{"formula": "the reaction Ru(dmbd)(CO)3* → Ru(CH3C(CH2)C(CH2)CH2)(CO)3* + H* on Ru(10-15)", "case": "dmbd: 2,3-dimethylbutadiene", "xc": "rev-vdW-DF2", "remark": "this method missed its lab check; it probably has a faster way to split; only an estimate, as no saddle converged", "transition-state energy relative to the adsorbed reactant [eV]": 0.52, "ETS − E(gas-phase reactant) [eV]": -3.58}
{"formula": "surface reaction BHBr_ads → BBr_ads + H_ads on single-crystal Mo(110)", "xc": "r2SCAN+rVV10//rev-vdW-DF2", "remark": "the same calculation in rev-vdW-DF2 missed its lab check", "transition-state energy relative to the adsorbed reactant [eV]": 0.33}